Computed values

NaAgGa2Te4 (I-4) (-2.25% biaxial strain in the (001) plane) was studied in HSEsol, where its theoretical band gap equals 1.71 eV.
Within r2SCAN+D3(BJ), As2Se3 (C2/m) (-1% uniaxial strain along [010]) (remark: without LO-TO splitting) is found to have a highest zone-center phonon frequency of 255 cm⁻¹.
anti-ThCr2Si2-type Er$_2$BiO$_2$ was studied in HSE06 hybrid DFT, where its theoretical band gap equals 0.00 eV.
Within HSE06 hybrid DFT, WNbGeSi$_3$ (Cm) is found to have a theoretical band gap of 0.00 eV.
LaBr2Cl (Cmcm) was studied in SevenNet-l3i5 (machine-learned potential) (remark: doubtful: it relaxed to a cell whose proportions differ from the given one's by over 8%), where its formation energy equals -2.24 eV per atom.
Within r2SCAN meta-GGA, Al$_5$As$_4$Sb (I$\bar{4}$) is found to have a formation energy of -0.54 eV per atom.
Within DFT-LDA, Fr$_2$RhF$_5$ (P4/mmm) ((001) in-plane biaxial strain of -3%) is found to have a density of states within about 0.2 eV of the Fermi level of 0.828 states/eV per atom, a spin polarisation near the Fermi level of -36.57 % and a largest spin moment on one atom of 0.223 μB.
Within DFT (PBEsol), HfZr$_2$CN$_2$ (Imm2) is found to have a longitudinal speed of sound in a polycrystal of 7.336 km/s, a transverse speed of sound in a polycrystal of 4.371 km/s and an elastic Debye temperature of 629.7 K.
CsTlO$_2$ (R3m) was studied in r2SCAN meta-GGA, where its lowest optical phonon at the zone centre (negative if imaginary) equals 50.79 cm⁻¹, its mean lattice thermal conductivity at 300 K equals 3.403 W/(m K), its lattice thermal conductivity across the c axis at 300 K equals 3.850 W/(m K), its lattice thermal conductivity along the c axis at 300 K equals 2.509 W/(m K) and its mean lattice thermal conductivity at 300 K with a single isotope of each element equals 3.404 W/(m K).
Within r2SCAN+D4, RaInO$_6$I (P312) (same cell size and shape as RaAlO$_6$I) is found to have a static dielectric constant of 10.7.
Within r2SCAN meta-GGA, Ca$_2$Cu$_2$Ge$_2$C (C2/m) is found to have a volume of 17.5 Å³ per atom.
LiNiP (P4/nmm) was studied in r2SCAN meta-GGA, where its density equals 4.019 g/cm³, its mean distance to the nearest neighbour equals 2.355 Å, its lattice constant a equals 3.704 Å, its lattice constant c equals 5.817 Å and its mean distance from the Li site to its first shell of neighbours equals 2.581 Å.